With DFT-r2SCAN, we obtain for VNi2Si2 (P4/mbm) a mean density of states in a window of roughly ±0.2 eV centred on E_F of 0.643 states/eV per atom.